First-principles data

rev-vdW-DF2 run on Ge₄SSe₃ (Pm) finished: hole mass (harmonic mean over directions) = 0.520 m_e
PBEsol run on LaHfNO₂ (Pmma) (remark: doubtful) finished: hole mass (harmonic mean over directions) = 0.595 m_e
PBE run on YInAlN₃ (P2₁) finished: hole mass (harmonic mean over directions) = 1.882 m_e
PBE+D3 run on SnGeN₂ (Ima2), (001) in-plane biaxial strain of +1% finished: hole mass (harmonic mean over directions) = 0.639 m_e
PBE run on CdZnW2O8 (P2), +1.5% shear strain between [001] and [010] (remark: doubtful) finished: hole mass (harmonic mean over directions) = 1.882 m_e
PBE run on zirconium titanate (ZrTiO₄) (C2/m), under biaxial strain of -1.5% in the (001) plane, other dimensions fixed (remark: doubtful) finished: hole mass (harmonic mean over directions) = 2.093 m_e, energy relative to the unstrained cell = 7.905 meV/atom
PBE run on MgZnF₄ (I4₁/a) finished: hole mass (harmonic mean over directions) = 4.088 m_e
PBE run on Cu₂ClBr (P3m1), (0001) in-plane biaxial strain of +1.6% finished: hole mass (harmonic mean over directions) = 0.633 m_e, energy relative to the unstrained cell = 2.046 meV/atom, mean in-plane stress, positive in tension = 1.037 GPa
LDA run on PbCdSe2 (R-3m), +3% biaxial strain in the (0001) plane, other dimensions held (remark: doubtful: the gap is so narrow that the bands may be inverted) finished: hole mass (harmonic mean over directions) = 0.253 m_e
PBE run on Mg₃Al₂N₄ (C2/c), (100) in-plane biaxial strain of +2% finished: hole mass (harmonic mean over directions) = 0.694 m_e, energy relative to the unstrained cell = 6.111 meV/atom, mean in-plane stress, positive in tension = 4.349 GPa
r²SCAN run on rock-salt RbBr (Fm-3m), at 1 GPa finished: hole mass (harmonic mean over directions) = 1.389 m_e, melting point = 1070 K [observed: RbBr (Fm-3m) at ambient pressure: melting point = 687 °C]
r²SCAN run on MgZn₃Se₂Te₂ (Pm) (remark: doubtful) finished: hole mass (harmonic mean over directions) = 0.524 m_e
PBE run on Li₅TaO₅ (C2/m), +1.6% uniaxial strain parallel to [100] (remark: doubtful) finished: hole mass (harmonic mean over directions) = 1.838 m_e
WC run on Na2PtO3 (Fddd), -3% biaxial strain in the (001) plane finished: hole mass (harmonic mean over directions) = 1.934 m_e
r²SCAN run on YScAlN₃ (Imm2) finished: hole mass (harmonic mean over directions) = 0.434 m_e
revTPSS run on molybdenum disulfide (MoS₂), sheet finished: hole mass (harmonic mean over directions) = 0.572 m_e